With HSE06 + SOC, we obtain for holes in KNa2AuO2 in Pnnm (remark: The holes are so heavy that they may hop rather than move in bands, which the calculation assumes) an absolute Seebeck coefficient S(T = 600 K) at doping level N = 1e+18 cm⁻³ of 829 μV/K, an absolute Seebeck coefficient S(T = 600 K) at doping level N = 1e+19 cm⁻³ of 631 μV/K, an absolute Seebeck coefficient S(T = 600 K) at doping level N = 1e+20 cm⁻³ of 432 μV/K and an absolute Seebeck coefficient S(T = 600 K) at doping level N = 1e+21 cm⁻³ of 232 μV/K.